CoCu2GeO5 in C2/m by PBEsol (remark: doubtful) => volume 11.6 Å³ per atom
Zr2Br5Cl in Amm2, Nb atom occupying a Zr lattice site (NbZr), on 1 of 8 sublattice sites by PBEsol+DMFT => largest lasting moment of a d shell in the paramagnet 1.951 μB, largest instantaneous moment of a d shell 2.335 μB
MoWSe2Te2 in P-3m1, Nb atom occupying a W lattice site (NbW), on 1 of 6 sublattice sites by LDA => theoretical gap between filled and empty levels 0.000 eV
SrSeO3 in Pnma, (100) surface, 18.7 Å film by PBEsol => surface energy 0.30 J/m²
Co2Sc2GeSi in P4mm by HSE06 => volume 15.3 Å³ per atom
Mg2SrBa3S4Br4 in Amm2 by PBEsol => mean electron effective mass 0.70 electron masses
AgIr2Mg3 in P4/mmm, (110) facet, 4.5-Å-thick slab by PET-OMat-S (machine-learned potential) => surface energy 1.23 J/m²
Cu5Ni5Sc2 in Pmmm by r2SCAN => density of states within about 0.4 eV of the Fermi level 0.690 states/eV per atom
CuAuSrGe2 in I-4m2 by r2SCAN => formation energy -0.45 eV per atom
AgP3O8 in C2/m by HSE06 => formation energy -1.86 eV per atom
PtMnGe in P-6m2, (11-20) facet, 4.2-Å-thick slab by r2SCAN => density of states within about 0.2 eV of the Fermi level 0.514 states/eV per atom, spin polarisation near the Fermi level -8.05 %, largest spin moment on one atom 4.148 μB
Sn3AgNi2Pd6 in C2/m by SevenNet-l3i5 (machine-learned potential) => volume 16.2 Å³ per atom
RhIr9Nb2 in P4/mmm by r2SCAN => density of states within about 0.4 eV of the Fermi level 0.753 states/eV per atom
V2NiO6 in Amm2, (010) facet, 5.3-Å-thick slab by HSEsol => largest spin moment on one atom 1.642 μB
Au3Ag in P-6m2 by LDA (remark: doubtful: it includes the strain energy of another functional's geometry) => formation energy 0.01 eV per atom
HfSnS3Te in Cm, neutral Hf vacancy (5-fold site), 24-atom cell by vdW-DF-C09 => density of states within about 0.4 eV of the Fermi level 0.109 states/eV per atom
AuInBi in P3m1, (11-20) surface, 9.4 Å film by BEEF-vdW => work function 4.36 eV
Y3PSb2 in I4/mmm by PBEsol => lowest optical phonon at the zone centre (negative if imaginary) 56.10 cm⁻¹
HgP2 in P6_3/mmc, Ag atom occupying a Hg lattice site (AgHg), 25% Ag doping by r2SCAN => mean distance from the doped site to its 12 nearest neighbours 3.046 Å, change in volume per atom -7.844 %
Sr4RhAg2, (110) film, about 13 Å thick (on the ordered crystal's own axes), with Ba for the outermost Sr by PBEsol (remark: doubtful: the pseudopotential, basis or grid may have caused an error) => distance from a replaced site to the nearest atom of the rest of the film 2.595 Å
Al2Ga3N2P3 in I-4m2, neutral N on the P site (NP) (next to 4 Al), 50-atom simulation cell, with respect to the elemental phases by r2SCAN+D4 => formation energy -1.43 eV
Pd5Sc4Ca in P4/mmm, (110) facet, 7.0-Å-thick slab by r2SCAN+D3(BJ)-ATM => work function 3.46 eV
Hf2S2SeTe in P1, neutral Se vacancy (VSe) (site 2 of 2), 24-atom supercell by r2SCAN+D3(BJ) => density of states within about 0.4 eV of the Fermi level 0.327 states/eV per atom
CuGdO2, (11-20) film, ~7 Å thick, indexed on the ordered crystal's axes, outermost Gd replaced by Ga by HSE06 => theoretical band gap 2.99 eV